According to MS2, monoclinic HfNbV2O8 (C2/m) (magnetic moments reversed on every other (110) plane) has a net spin moment of 0.05 μB/atom.

At the DFT (LDA) level, tetragonal Fe2Co2Pt (I4mm) (in the unit cell of Fe2Co2Ni) shows a net spin moment of 0.17 μB/atom.

According to SCAN, rhombohedral Li8VO6 (R-3) (+2% biaxial strain parallel to (0001)) has a net spin moment of 0.07 μB/atom.

According to PBEsol+U, rhombohedral MnGeO3 (R3c) (at a pressure of 5 GPa) (remark: not the ground state) has a net spin moment of 1.00 μB/atom.

In experiments on FePt (L1_0, P4/mmm), the saturation moment per atom is 1.7 μB (approximate value, magnetometry). At the DFT (LDA) level, rhombohedral FePt (R-3m) shows a net spin moment of 1.59 μB/atom.

At the DFT (PBE) level, cubic GeCo (Pm-3m) shows a net spin moment of 0.42 μB/atom.

At the DFT (LDA) level, cubic WCo2 (Fd-3m) shows a net spin moment of 0.00 μB/atom.

According to DFT (LDA), monoclinic HfMoO4 (P2_1/c) has a net spin moment of 0.31 μB/atom.